We ran DFT (r2SCAN) on the Mn(Ti) defect (site 1 of 3) in ordered Hf0.5Ti1.5CN (No. 99) (site fraction 1/12) and found that its density of states within about 0.4 eV of the Fermi level is 0.279 states/eV per atom, its spin polarisation near the Fermi level is 7.52 %, its net spin moment of the cell is 4.196 μB and its largest spin moment on one atom is 3.981 μB.